Crystal, Case, Method, Remark, ΔBE_final(Al 2p3/2) vs. substrate peak [eV]
AlN(0001) surface with three F atoms per four surface Al atoms, "surface Al atom (bonded to F and 3 N; 1.7 Å below the adsorbate-free surface's top heavy atom; one of 2 alike) beside reacted InMe3 (split into C2H6In (on Al and F) and CH3 (on Al)), θ = 1.00 nm⁻²", r2SCAN ΔSCF on r2SCAN+rVV10 geometries, "its lab check passed, but had no case like this; the slab has an unscreened polarization field; other products may be lower", 0.43